Computed values

1. aqueous ligand exchange [Mn(H₂O)₆]³⁺ + C₂O₄²⁻ → [Mn(C₂O₄)(H₂O)₄]⁺ + 2 H₂O, ligand, in any protonation state: oxalate: PBE0-D3(BJ)/SMD//B3LYP-D4 with no outer waters (remark: the same calculation in ωB97M-V/SMD missed its lab check; the method's mean absolute error on like measurements is 10.0 log units) binding constant expressed as log10 K at 25 °C 33.4
2. the aqueous equilibrium [Ca(H2O)9]²⁺ + SO4²⁻ ⇌ [Ca(SO4)(H2O)7] + 2 H2O, ligand, in any protonation state: sulfate: ωB97M-V/C-PCM//B3LYP-D4 with no outer waters (remark: the same calculation in ωB97M-V/SMD missed its lab check) binding constant expressed as log10 K at 25 °C 13.2
3. reaction of [Ce(H₂O)₈]³⁺ with NCS⁻ in water to give [Ce(NCS)(H₂O)₇]²⁺ and H₂O, ligand, in any protonation state: thiocyanate: r2SCAN-D4/SMD//B3LYP-D4 with no outer waters (remark: the same calculation in ωB97M-V/SMD missed its lab check; the method's mean absolute error on like measurements is 10.1 log units; Ce's f orbital was held fixed, which can move it by several kJ/mol) binding constant expressed as log10 K at 25 °C 4.5
4. the aqueous equilibrium [Ir(H2O)6]³⁺ + SO4²⁻ ⇌ [Ir(SO4)(H2O)5]⁺ + H2O, ligand, in any protonation state: sulfate: ωB97M-V/SMD//B3LYP-D4 with 12 explicit outer waters plus a DLPNO-CCSD(T) correction found without them (remark: the same calculation in ωB97M-V/SMD missed its lab check; the method's mean absolute error on like measurements is 2.3 log units) binding constant expressed as log10 K at 25 °C 7.1
5. the aqueous equilibrium [Co(H2O)6]²⁺ + C5HF6O2⁻ ⇌ [Co(C5HF6O2)(H2O)4]⁺ + 2 H2O, ligand, in any protonation state: hexafluoroacetylacetonate: LC-ωPBE-D3(BJ)/SMD//B3LYP-D4 with no outer waters (remark: the same calculation in ωB97M-V/SMD missed its lab check; the method's mean absolute error on like measurements is 10.4 log units) binding constant expressed as log10 K at 25 °C 7.6
6. aqueous equilibrium [Ce(H2O)9]⁴⁺ + C6H5O7³⁻ ⇌ [Ce(C6H5O7)(H2O)5]⁺ + 4 H2O, ligand, in any protonation state: citrate: PBE0-D3(BJ)/SMD//B3LYP-D4 with 12 explicit outer waters (remark: the same calculation in ωB97M-V/SMD missed its lab check; the method's mean absolute error on like measurements is 3.3 log units) binding constant expressed as log10 K at 25 °C 28.7
7. reaction [Pd(C₂H₇NO)(H₂O)₂]²⁺ + C₂H₇NO ⇌ [Pd(C₂H₇NO)₂]²⁺ + 2 H₂O in aqueous solution, ligand, in any protonation state: ethanolamine: PBE0-D3(BJ)/SMD//B3LYP-D4 with 12 explicit outer waters (remark: the same calculation in ωB97M-V/SMD missed its lab check; the method's mean absolute error on like measurements is 3.3 log units) binding constant expressed as log10 K at 25 °C 11.7